Computed values

[DFT-r2SCAN] alpha-Ge, Sb_{Ge}-In_{Ge} pair, at the measured lattice, charge 0, atom: Ge with 3 Ge at 2.42 to 2.43 Å and 1 In at 2.54 Å, 2.5 Å from the defect: QTAIM atomic charge of Ge in the ground state = -0.12 e, change in Ge Bader charge relative to the perfect crystal = -0.12 e
[DFT-r2SCAN] wurtzite AlN (space group P63mc), Mg_{Al}-Ge_{Al} pair, charge 0, atom: Ge with 4 N at 1.83 to 1.89 Å, part of the defect: QTAIM atomic charge of Ge in the ground state = 2.03 e
[r2SCAN on r2SCAN+rVV10 geometries] clean monoclinic HfO2(001) surface, Ge atom (in GeH3; bonded to 3 H, and to O of the surface) of reacted GeH4 (split into GeH3 (on O) and H (on Hf)), surface coverage 0.95 nm⁻² (remark: the surface is metastable, as it has a lower form; other products may be lower): atoms-in-molecules (AIM) charge on Ge in the ground state = 1.64 e, QTAIM charge of Ge in the presence of the core hole, including the hole's charge = 1.76 e, ΔN_Bader of the adsorbate (core-hole state minus ground state, overestimates charge transfer) = 0.29
[DFT-r2SCAN] hexagonal GeO2, N_{O}-N_{O} pair, charge 0, atom: Ge with 3 O at 1.75 to 1.77 Å and 1 N at 1.85 Å, 1.9 Å from the defect: QTAIM atomic charge of Ge in the ground state = 2.41 e, change in Ge Bader charge relative to the perfect crystal = -0.11 e